compound & symmetry & case & theory & remark & result \\
\hline
low-density amorphous structure of InGaZnO$_4$ at 5.24 grams per cubic centimetre & - & Ga atom (bonded to 4 O; 3.88 Å from the defect) at interstitial H (charge +1; as a hydroxyl; nearest metals Ga at 2.3 Å, Zn at 2.6 Å, In at 2.6 Å, Zn at 3.1 Å and Zn at 3.4 Å) & LAK on r2SCAN geometries & such values missed their lab check; a learned potential made the glass & gallium-71 quadrupolar coupling C_Q -12.3 MHz \\
single H atom inserted into amorphous MoN & - & in one cell, at the most stable site, with nearby atoms Mo 1.84, Mo 1.94, Mo 2.24 Å away, without zero-point energy & RPBE on rescaled r2SCAN geometries & not checked against measurements; a learned potential made the glass & solution energy E$_s$ per dissolved atom at the energetically preferred site, from H$_2$ gas -0.07 eV \\
cubic C & Fd-3m, cubic & in shear on (110) along [1-10], other stresses relaxed & RPBE & - & Cauchy shear stress at 42% shear strain 126.7 GPa; Cauchy shear stress at 45.5% shear strain 122.7 GPa \\
CaF2 & Fm-3m & La on Ca's site, charge +1 & DFT (r2SCAN) & such values missed their lab check, which had only other elements & mean initial-state F 1s binding energy shift of 8 atoms at 2.4 Å from the defect centre, relative to the pristine crystal 1.14 eV; mean initial-state Ca 2p binding energy shift of 7 atoms at 3.9 Å from the defect centre, relative to the pristine crystal 0.53 eV \\
reaction Ir(cod)* + O* → Ir* + cyclo[CH(O)CH2CH2CHCHCH2CH2CH]* on Ir(111) & - & cod: 1,5-cyclooctadiene & harmonic transition-state theory on r2SCAN+rVV10//rev-vdW-DF2 & the same calculation in rev-vdW-DF2 missed its lab check on barriers; only an estimate, as no saddle converged & log10 k$_{fwd}$ (s⁻¹ per site, unit coverages) at 200 °C -20.4; log10 k$_{fwd}$ (s⁻¹ per site, unit coverages) at 300 °C -14.7; log10 k$_{fwd}$ (s⁻¹ per site, unit coverages) at 400 °C -10.7; log10 of the reverse rate coefficient in s⁻¹ per surface site at 300 °C, for unit coverages of the reacting species 0.1 \\
amorphous Ga-Zn oxide (Ga:Zn = 1:1) & - & Ga atom (neighbours O at 1.82, 1.83, 1.92 and 1.92 Å; nearest metal Zn at 2.84 Å; 7.72 Å from the defect) at an O vacancy holding one H (charge 0; as H on metal; the missing O was bonded to 2 Ga and 2 Zn; nearest metals Zn at 1.9 Å, Zn at 2.0 Å, Ga at 2.4 Å, Ga at 2.4 Å and Zn at 3.1 Å) & LAK on r2SCAN geometries & a learned potential made the glass; this form is never the stable one in HSE06 & s-projected atomic spin population (PAW sphere) 0.003 electrons; spin-up minus spin-down p occupancy of the atom's PAW sphere 0.002 electrons; d-orbital spin population in the atom's PAW sphere 0.000 electrons \\
gas-phase reaction SiMe3(NHiPr) → SiMe3(NH2) + propene & - & - & ωB97M-V//PBE0-D3(BJ) & not checked against measurements & ΔH$_{rxn}$ at 298 K 66.5 kJ/mol; reaction Gibbs energy, Δ$_r$G, at T = 298 K and p = 1 bar 14 kJ/mol; reaction Gibbs energy, Δ$_r$G, at T = 500 K and p = 1 bar -24 kJ/mol; reaction Gibbs energy, Δ$_r$G, at T = 700 K and p = 1 bar -62 kJ/mol \\
OH⁻ attack on SiH$_3$–OSiH$_3$ (molecular model of HSQ) in water with cleavage of the Si–O bond & - & 3 further explicit waters, etchant at 1 mol/L, associative path & ωB97M-V/SMD//B3LYP-D4 & this method missed its lab check & complexation free energy at 25 °C (reactant complex minus separated reactants) 37.3 kJ/mol; Gibbs free energy change for forming the intermediate adduct from the separated reactants at 25 °C 4.8 kJ/mol; Gibbs energy of the Si–O cleavage transition state (TS2) at 25 °C measured from the reactants at infinite separation 21.6 kJ/mol; free energy of the product complex with respect to the isolated reactants at 25 °C -6.1 kJ/mol \\
single Cu adatom at a B-type step on Cu(111) with 50% Ge in the edge row, at every other site & - & - & r2SCAN+rVV10 & this method missed its lab check on metal adatoms; the added element's arrangement is assumed & atomic adsorption energy at the ascending step edge, relative to the free atom (negative if bound) -3.734 eV \\
gas-phase reaction SiI3OCH(CH3)2 → SiI2OCH(CH3)2 + I & - & - & r2SCAN+rVV10//PBE0-D3(BJ) & not checked against measurements & Δ$_r$H(298 K) 277.8 kJ/mol \\
(0001) face of ruthenium with atomic oxygen adsorbed in one of every four hcp hollows (2×2 periodicity) & - & inhibitor layer of aniline (bound by aniline → C6H6N* + ½ H2), 1.76 nm² cell & optB88-vdW//r2SCAN+rVV10 & r2SCAN+rVV10 missed its lab check on layers' densities and losses & maximum coverage before sites run out or added molecules gain over 0.6 eV less than the first 4.0 molecules per nm² \\
indium zinc oxide (amorphous, 1 In per 5 Zn) & - & O atom (bonded to 1 In and 3 Zn at 2.01 to 2.12 Å), defect-free, quenched sample 2 & DFT (r2SCAN) & such values missed their lab check; a learned potential made the glass; the sign means little, as η is near 1 & ¹⁷O C_Q -2.87 MHz; quadrupolar asymmetry parameter η$_Q$ 0.98 \\
single Ru atom on free-standing pristine h-BN monolayer & - & - & r2SCAN+rVV10 & this method missed its lab check & adsorption energy at the most stable site, relative to the isolated atom (positive = bound) 0.89 eV; most favourable site energy per Ru atom relative to bulk Ru 5.78 eV \\
COH adsorbed at the Si-terminated (011) face of MnP-structured RhSi, with axes b < a < c & - & - & rev-vdW-DF2 & - & net Bader charge of the adsorbate -0.61 e; ΔΦ (after minus before adsorption) at one adsorbate per 1.58 nm² -0.17 eV; wavenumber of the stiffest harmonic adsorbate mode 3449 1/cm \\
the fcc Ir(111) / about 15 Å of melt-quenched TiN / fcc Ir(111) junction & - & mean of 3 small samples, listed from the bottom up, close-packed rows parallel, the two leads aligned & DFT (r2SCAN) & this method missed its lab check; a learned potential made the glass & rigid work of separation at the weakest rigid cut 4.00 J/m²; relaxed W$_{sep}$, weakest rigid-cut plane 3.57 J/m² \\
cubic GaAs & F-43m, cubic & Zn substituting for Ga at the (110) antiphase boundary, after sliding sideways from the ideal structure, charge -1 & PBEsol on rescaled r2SCAN geometries (VASP) & not checked against measurements & segregation energy at the site closest to the fault plane (negative = bound) 0.187 eV; segregation energy at the lowest-energy site near the fault (negative = bound) -0.051 eV \\
gas-phase fragmentation [HfF(OH)$_3$]⁺ → [HfF(OH)$_2$]⁺ + OH & - & - & ωB97M-V//ωB97X-D3(BJ) & not checked against measurements & dissociation energy at 0 K 1.64 eV \\
surface reaction CH$_3$CHC(O)CHCHCHCH* + O* ⟶ CH$_3$CHC(O)CHCHCHC* + OH* on the Rh(111) slab & - & - & harmonic transition-state theory on r2SCAN+rVV10//rev-vdW-DF2 & the same calculation in rev-vdW-DF2 missed its lab check on barriers; the slab's lower magnetic state isn't used & log10 k$_{fwd}$ (s⁻¹ per site, unit coverages) at 200 °C 0.4; log10 k$_{fwd}$ (s⁻¹ per site, unit coverages) at 300 °C 2.7; log10 k$_{fwd}$ (s⁻¹ per site, unit coverages) at 400 °C 4.3; log10 of the reverse rate coefficient in s⁻¹ per surface site at 300 °C, for unit coverages of the reacting species 3.3 \\
C$_3$H$_4$N$_2$ binding to [Zn(C$_3$H$_4$N$_2$)(H$_2$O)$_5$]²⁺ in water (giving [Zn(C$_3$H$_4$N$_2$)$_2$(H$_2$O)$_4$]²⁺ + H$_2$O) & - & ligand, in any protonation state: pyrazole & ωB97M-V/SMD//B3LYP-D4 with 12 explicit outer waters & this method missed its lab check; the method's mean absolute error on like measurements is 1.8 log units & common logarithm of the equilibrium binding constant at 25 °C 1.5; standard reaction Gibbs energy at 25 °C -8.7 kJ/mol \\
hydroxylated anatase TiO$_2$(001) with 4.7 terminal OH/nm² & - & etch step HBr(g) → Br (on 1 Ti) + H (on 1 O) (HBr splitting its H-Br bond, starting over Ti and O), 1.28 nm² cell & r2SCAN+rVV10 & - & TS Bader partial charge on the reacting Ti atom 2.33 e; TS Bader partial charge on the reacting O atom -1.15 e; TS Bader partial charge on the reacting Br atom -0.49 e; TS Bader partial charge on the reacting H atom 0.43 e \\
H-covered Si(001)-2×1, with its top two layers of Ge & - & reaction H* + H* → H2(g) (recombinative desorption) with one atom from each of two neighbouring top atoms that aren't dimerised (GeH-H and GeH-H), 2.36 nm² cell & HSE06-D3(BJ)//r2SCAN+rVV10 & r2SCAN+rVV10 missed its lab check on barriers; a lower path may exist & activation energy barrier (E$_a$) 2.14 eV; reverse barrier height with respect to the products in their adsorbed state 2.22 eV \\
gas-phase reaction Zr(N(CH3)2)4 + SiH(NH2)3 → ZrH(N(CH3)2)3 + Si(NH2)3(N(CH3)2) & - & second reactant: a molecular model of a hydride on nitride; surface modeled: silicon nitride & r2SCAN-D4//ωB97X-D3(BJ) & not checked against measurements; the saddle lies below the separated products; another of the model's groups binds in the highest saddle, which may lie too low & ΔH‡ (298 K, singlet path, vs. separated reactants) -33.6 kJ/mol \\
gas-phase ion-pair formation e⁻ + Si(nPr)Cl3 → SiCl3⁻ + nPr⁺ (rearranged) + e⁻ & - & - & B2GP-PLYP-D3(BJ)//ωB97X-D3(BJ) & not checked against measurements & thermochemical onset at 0 K 8.18 eV \\
wurtzite AlN doped with 41.7% Sc on the cation sites & - & (0001) film at +1% biaxial strain, one quasi-random Al28Sc20N48 cell, single domain & DFT-PBEsol & not checked against measurements & piezoelectric stress constant e31 -0.88 C/m²; piezoelectric stress constant e15 -0.14 C/m²; e31,f -5.33 C/m² \\